Computed values

At the r²SCAN molecular dynamics level, one impact of a neutral 25 eV Ar atom on bare Si(100) p(2x2) slab with tilted dimers (incident along the normal, aimed at a point 0.1 Å from the middle of the widest gap between the top atoms, on a line that passes 2.00 Å from Si 1.4 Å below the top and 0.10 Å from Si 2.7 Å below the top, slab at 0 K, depths below the host's highest atom, negative above it) (remark: the slab is thin for this impact; one trajectory, not a mean) shows a projectile depth position (t = 1.2 fs) of -2.17 Å, a projectile depth position (t = 7.1 fs) of -1.52 Å, a projectile depth position (t = 13 fs) of -0.87 Å, a projectile depth position (t = 19 fs) of -0.22 Å, a projectile depth position (t = 25.3 fs) of 0.42 Å and a projectile depth position (t = 32.4 fs) of 1.06 Å. According to r²SCAN molecular dynamics, one impact of a neutral 6.8 eV Xe atom on bare Pt(111) (incident at 30° from the normal, on a line that passes 1.11 Å from Pt at the top and 1.77 Å from Pt at the top, slab at 0 K, depths below the host's highest atom, negative above it) (remark: one trajectory, not a mean) has a projectile depth position (t = 1.3 fs) of -4.45 Å, a projectile depth position (t = 24 fs) of -3.82 Å, a projectile depth position (t = 44.4 fs) of -3.26 Å, a projectile depth position (t = 65 fs) of -2.69 Å, a projectile depth position (t = 86.3 fs) of -2.14 Å and a projectile depth position (t = 117.8 fs) of -1.61 Å. At the r²SCAN molecular dynamics level, one impact of a neutral 35 eV Ar atom on fluorinated monoclinic HfO2(-111), with 18.3 F per nm² (incident along the normal, aimed at a point 0.1 Å from the middle of the widest gap between the top atoms, on a line that passes 1.73 Å from F 1.0 Å above the top and 1.85 Å from F 0.3 Å above the top, slab at 0 K, depths below the host's highest atom, negative above it) (remark: one trajectory, not a mean) shows a projectile depth position (t = 1 fs) of -3.90 Å, a projectile depth position (t = 6 fs) of -3.25 Å, a projectile depth position (t = 11 fs) of -2.60 Å, a projectile depth position (t = 16.1 fs) of -1.95 Å, a projectile depth position (t = 21.5 fs) of -1.31 Å and a projectile depth position (t = 26.7 fs) of -0.92 Å. According to r²SCAN molecular dynamics, one impact of a neutral 35 eV Ar atom on pristine tungsten (110) surface (incident along the normal, aimed at a point 0.1 Å from the highest W atom, on a line that passes 0.10 Å from W at the top and 1.48 Å from W 2.1 Å below the top, slab at 0 K, depths below the host's highest atom, negative above it) (remark: one trajectory, not a mean) has a projectile depth position (t = 33 fs) of -1.71 Å, a projectile depth position (t = 40.4 fs) of -2.36 Å, a projectile depth position (t = 47.6 fs) of -3.00 Å and a projectile depth position (t = 54.7 fs) of -3.64 Å.